Computed values

DFT-LDA gives ScZr2Co in Pnma a computed band gap of 0.0 eV.